DFT results

With rev-vdW-DF2, we obtain for the band of the Si-O stretch of OH bonded to Hf and Si (one mode per cell) at the reacting site after the step O-H* + HfBr4 → O-HfBr3* + HBr on hydroxylated α-cristobalite SiO2(101) (single silanols, 4.9 OH/nm²) (1.6 nm² cell) (remark: the product may have lower forms) an average length of the bonds undergoing the stretching vibration of 1.689 Å.